Simulation summary

crystal	space group	case	theory	remark	result
gas-phase dissociative ionization e⁻ + 4-MeOC6H4NH2 → C6H6NO⁺ (SMILES Nc1ccc([O])cc1) + CH3 + 2 e⁻	-	parent molecule: 4-methoxyaniline	PBE0-D3(BJ)//ωB97X-D3(BJ)	-	thermodynamic threshold energy at 0 K 9.50 eV
a-InGaZnO (In:Ga:Zn = 1:1:2)	-	O vacancy (charge +1; the missing O was bonded to 3 In and 1 Zn; nearest metals Zn at 1.9 Å, In at 2.1 Å, In at 2.4 Å, In at 2.7 Å and Zn at 3.6 Å)	HSE06 on r2SCAN geometries	not checked against measurements; a learned potential made the glass; it may ionize in a larger cell; this form is never the stable one in HSE06	standard deviation σ of the entire In, Ga and H hyperfine pattern in ESR 408.2 mT; residual In, Ga and H hyperfine-induced ESR width without the dominant nucleus (SD of the full spectrum about its centre) 31.5 mT; spin participation ratio (as a fraction of a cell of about 160 atoms) 0.046
wurtzite GaN with Li on 4.17% of the cation sites and Zr on 8.33% of the cation sites	-	stress-free, one quasi-random Ga42Zr4Li2N48 cell, single domain	HSE06	not checked against measurements	e33 piezoelectric coefficient 1.06 C/m²; e31 piezoelectric coefficient -0.44 C/m²; e15 piezoelectric coefficient -0.28 C/m²; thin-film piezoelectric stress constant e31,f (clamped) -0.77 C/m²
the reaction CO* → C* + O* on Co/Si-terminated CoSi(100)	-	-	rev-vdW-DF2	not checked against measurements; the surface itself rearranges	reaction energy for separately adsorbed reactants and products 1.45 eV
step in which adsorbed Al(CH3)2BrCl and adsorbed TaBr4 react to give adsorbed Ta(CH3)Br4 and adsorbed Al(CH3)BrCl on Al-terminated Al3Ta(110)	-	-	RPBE//rev-vdW-DF2	this method puts whole depositions too far uphill	reaction energy for separately adsorbed reactants and products 0.71 eV
the gas-phase reaction Zn(iPr)2 → ZnH(iPr) + propene	-	-	transition-state theory on CCSD(T)//PBE0-D3(BJ)	not checked against measurements	log10 of the high-pressure-limit rate constant in s⁻¹ at 200 °C -7.5; log10 of the high-pressure-limit rate constant in s⁻¹ at 300 °C -3.9; log10 of the high-pressure-limit rate constant in s⁻¹ at 400 °C -1.3
NH2/NH-terminated β-Si3N4(10-10) (4.5 NH2/nm², 4.5 NH/nm²)	-	etch step (*N)3Si(NH2) + H2O(g) → (*N)2Si(NH2)(OH) + *NH (H2O breaking the Si-N back bond), 1.32 nm² supercell	r2SCAN+rVV10	-	position of the slab's highest filled level prior to reaction, with the vacuum level set to zero -4.84 eV; energy of the lowest unoccupied state of the initial slab, referenced to vacuum -0.72 eV
gaseous SiF2I	-	name: difluoroiodosilyl radical	ωB97X-D3(BJ)	-	Hirshfeld charge of the silicon atom 0.40 e; q_Hirshfeld per F atom -0.19 e; Hirshfeld charge of the iodine atom -0.03 e; Hirshfeld spin on Si 0.67; Hirshfeld atomic spin population of each F 0.06; Hirshfeld spin on I 0.21
molybdenum (Mo)	Im-3m, cubic	Mo-site Ag impurity at the screw dislocation (b = 1/2⟨111⟩), 1/2⟨111⟩ dislocation, line along ⟨111⟩, one defect every 8.1 Å along the dislocation	PBEsol	the same calculation in r2SCAN missed its lab check in other metals	defect–dislocation interaction energy, with attraction counted as positive 0.87 eV
parallel bilayer of BN in Ab Ab stacking	-	vertical pressure Pz = 8 GPa, site labels in bottom-up order, uppercase anions	optB86b-vdW	not checked against measurements; sensitive to the choice of valence shells	energy (enthalpy) relative to Ab Bc stacking 95.90 meV per unit cell; distance from the top atomic plane of the lower layer to the bottom atomic plane of the upper layer 3.130 Å
silicon dioxide (SiO2)	P3121, trigonal	alpha-quartz, compressed in the [0001] direction with the remaining stresses relaxed to zero	r2SCAN	on a k-mesh that may miss the band edges	theoretical bandgap under a compressive strain of 0% 6.62 eV; theoretical bandgap under a compressive strain of 0.8% 6.63 eV; theoretical bandgap under a compressive strain of 2% 6.64 eV; theoretical bandgap under a compressive strain of 4% 6.65 eV; theoretical bandgap under a compressive strain of 6% 6.62 eV; theoretical bandgap under a compressive strain of 8% 6.58 eV
AlN	P63mc	wurtzite structure, in tension along [10-10], other stresses relaxed	r2SCAN	this method missed its lab check; the crystal gives way abruptly	theoretical tensile strength, taken at the first true-stress peak 43.2 GPa